Calculated properties

DFT (LDA) gives AlB2-type HfB2 in P6/mmm an average DOS within approximately ±0.4 eV of the Fermi level of 0.098 states/eV per atom.
r2SCAN+rVV10 gives YNi₃Cu₉ in #2 an average DOS within approximately ±0.4 eV of the Fermi level of 0.497 states/eV per atom.
DFT-PBEsol predicts that CrRu2Co in P4/mmm has an average DOS within approximately ±0.4 eV of the Fermi level of 1.122 states/eV per atom and a largest local magnetic moment (spin contribution) of 0.459 Bohr magnetons.
DFT-PBEsol predicts that Ge substituting for Ga in Sc2Pt2Ga in Immm (1 in 6) has an average DOS within approximately ±0.4 eV of the Fermi level of 0.663 states/eV per atom.
DFT (LDA) gives substitutional Al on the Sn site (Al_Sn) (site 3 of 7) in Sn₇Ge₃Si₄ in #8 (1/21 substitution) an average DOS within approximately ±0.4 eV of the Fermi level of 0.158 states/eV per atom.
DFT-r2SCAN gives substitutional Br on the Te site (Br_Te) in kotulskite (palladium monotelluride) in #194 (1/16 substitution) an average DOS within approximately ±0.4 eV of the Fermi level of 0.517 states/eV per atom.
DFT-PBEsol predicts that RhCoZnAl in #216 has an average DOS within approximately ±0.4 eV of the Fermi level of 0.636 states/eV per atom.
HISS gives substitutional Mn on the Mg site (Mn_Mg) (site 1 of 3) in Ca₆Mg₅Al in #12 (1/10 substitution) an average DOS within approximately ±0.4 eV of the Fermi level of 0.542 states/eV per atom, a spin polarization P close to the Fermi level of -0.63 %, a cell spin magnetic moment of 4.61 Bohr magnetons and a largest local magnetic moment (spin contribution) of 4.968 Bohr magnetons.
DFT-PBEsol predicts that substitutional Ge on the Al site (Ge_Al) (next to 6 Ca and 3 Mg) in CaMgAl in #189 (1/9 substitution) has an average DOS within approximately ±0.4 eV of the Fermi level of 0.474 states/eV per atom.
DFT-r2SCAN predicts that substitutional Te on the Bi site (Te_Bi) in In₃Bi₃Se₈ in #166 (1/6 substitution) has an average DOS within approximately ±0.4 eV of the Fermi level of 0.233 states/eV per atom.
DFT (LDA) gives a neutral N interstitial in Ni4Ga3Ge in R3 (32-atom cell) an average DOS within approximately ±0.4 eV of the Fermi level of 0.336 states/eV per atom.
DFT (LDA) gives W substituting for Pd in MoSi2-type Ti2Pd in I4/mmm (1 in 9) an average DOS within approximately ±0.4 eV of the Fermi level of 0.879 states/eV per atom.
DFT-HSE06 predicts that Ba₂YHfO₆ in #225 has an average DOS within approximately ±0.4 eV of the Fermi level of 0.614 states/eV per atom.
DFT-r2SCAN predicts that Hf3Ru2NiGa2Al in Amm2 has an average DOS within approximately ±0.4 eV of the Fermi level of 0.522 states/eV per atom.
DFT (LDA) predicts that TaNbAu in #46 has an average DOS within approximately ±0.4 eV of the Fermi level of 0.928 states/eV per atom.
DFT-r2SCAN predicts that substitutional La on the Ca site (La_Ca) in CaRh₃Sn₂ in #183 (1/6 substitution) has an average DOS within approximately ±0.4 eV of the Fermi level of 0.456 states/eV per atom.
DFT-r2SCAN predicts that the neutral Mn vacancy (V_Mn) in LaMnRuC₂ in #119 (25 atoms per supercell) (remark: doubtful: the average over energy may be far from the value at the Fermi level itself, and can even change the other way) has an average DOS within approximately ±0.4 eV of the Fermi level of 0.491 states/eV per atom.
DFT-PBEsol predicts that a neutral Al-on-Ta antisite defect (Al_Ta) in TaIrAl in #189 (27 atoms per supercell) has an average DOS within approximately ±0.4 eV of the Fermi level of 0.427 states/eV per atom.
DFT (LDA) gives NiAl (nickel monoaluminide) in #164 an average DOS within approximately ±0.4 eV of the Fermi level of 1.135 states/eV per atom.
r2SCAN+SOC gives a neutral Y vacancy in YCuIn5 in P4/mmm (28-atom cell) an average DOS within approximately ±0.4 eV of the Fermi level of 0.429 states/eV per atom.
rVV10 predicts that substitutional Ge on the Si site (Ge_Si) (6-fold site) in Sc₃Si₅ in #157 (1/15 substitution) has an average DOS within approximately ±0.4 eV of the Fermi level of 0.384 states/eV per atom.
WC predicts that Sr₂Si₂S₃O₃ in #69 has an average DOS within approximately ±0.4 eV of the Fermi level of 0.198 states/eV per atom.
DFT-r2SCAN predicts that a neutral Te vacancy in NiCuTe in F-43m (24-atom cell) has an average DOS within approximately ±0.4 eV of the Fermi level of 0.547 states/eV per atom.
N12 gives La3Sb in Pm-3m an average DOS within approximately ±0.4 eV of the Fermi level of 1.461 states/eV per atom.
HISS predicts that substitutional Lu on the Ti site (Lu_Ti) in TiCoSi in #157 (1/9 substitution) has an average DOS within approximately ±0.4 eV of the Fermi level of 0.296 states/eV per atom.
DFT-HSE06 gives Ru substituting for Ir in Y5Ir2 in P-1 (1 in 8) an average DOS within approximately ±0.4 eV of the Fermi level of 0.740 states/eV per atom.
DFT-r2SCAN gives Ag3BiTe4 in Pmn21 an average DOS within approximately ±0.4 eV of the Fermi level of 0.597 states/eV per atom.
TM gives a substitutional Pt dopant (Pt_Sn) in alpha-tin (1/32 substitution) an average DOS within approximately ±0.4 eV of the Fermi level of 0.255 states/eV per atom.
r2SCAN+SOC gives Hf substituting for Ti (next to 6 Al, 2 Cu and 4 Ti) in Ti6CuAl5 in Cmmm (1 in 18) an average DOS within approximately ±0.4 eV of the Fermi level of 0.845 states/eV per atom.
DFT-HSE06 gives substitutional P on the Te site (P_Te) (3-fold site) in Sn₂Te₃ in #166 (1/21 substitution) (remark: doubtful) an average DOS within approximately ±0.4 eV of the Fermi level of 0.348 states/eV per atom.
r2SCAN+D3(BJ)+SOC predicts that substitutional Ta on the Hf site (Ta_Hf) in Hf₂ZrIr₉ in #123 (1/4 substitution) has an average DOS within approximately ±0.4 eV of the Fermi level of 0.632 states/eV per atom.
DFT-PBEsol gives A15 V₃Sn an average DOS within approximately ±0.4 eV of the Fermi level of 1.378 states/eV per atom.